Crystal; System; Theory; Average length of the stretching bonds [angstrom]; Interatomic force constant along the bond axis, from the Cartesian Hessian [eV/Å²]; Contribution of the assigned motion to the band [%]; H···N hydrogen-bond length [angstrom]
α-cristobalite SiO2(101) with 4.9 single silanols per nm²; "band of the O-H stretch of hydrogen-bonded OH bonded to Si (mixed with the antisymmetric C-H stretch of CH3 bonded to N; C-H stretch of CH3 bonded to N; the lower in wavenumber of 2 such; one mode per cell) at the reacting site before the step O-Mo(NMe2)3* → O-MoH(NMe2)2* + MeN=CH2 (earlier: Mo(NMe2)4 binds at O-H and loses NMe2 as HNMe2), 1.6 nm² cell"; r2SCAN+rVV10; 0.999; 32.6; 57; 1.76